| Formula | Symmetry | System | Theory | Remark | Cell spin magnetic moment [μ_B] | Maximum atom-resolved spin moment [μ_B] |
|---|---|---|---|---|---|---|
| RbK2SbBr6 | R3 | neutral Sb vacancy, 40-atom cell | r2SCAN+D3(BJ) | - | 3 | 0.437 |
| orthorhombic ordered Mg0.5Zn0.5O | Pmc21 | nitrogen dopant on an oxygen site (next to 3 Mg and 1 Zn), 1 of 16 replaced | DFT (PBEsol) | - | 1 | 0.512 |
| trigonal Al5As4InSb2 | P3m1 | tin dopant on an aluminum site (site 4 of 5), 1 of 20 replaced | r2SCAN meta-GGA | doubtful: the moment doesn't fit the electron count, so bands are partly filled on this k-mesh | 0.767 | 0.106 |
| triclinic ordered Hf0.5Zr0.5S0.75Se1.25 | P1 | arsenic dopant on a selenium site (site 4 of 5), 1 of 10 replaced | r2SCAN+D3(BJ) | doubtful | 0.330 | 0.082 |
| monoclinic INaO6Pb2 | P21/c | nitrogen dopant on an oxygen site (site 3 of 3), 1 of 24 replaced | r2SCAN meta-GGA | - | 1 | 0.678 |
| orthorhombic GaIn2N6Sc3 | Amm2 | neutral scandium vacancy (site 3 of 3), 24-atom host supercell | HSE06 hybrid DFT | doubtful | 2.999 | 0.475 |
| orthorhombic In4NP3 | Pmm2 | neutral nitrogen vacancy, 32-atom host supercell | DFT (PBEsol) | doubtful | 0.483 | 0.023 |
| IrNi2AgO6 | R3 | Co substituting for Ni (3-fold site), 12.5% Co | HSE06 hybrid DFT | doubtful | 11 | 1.710 |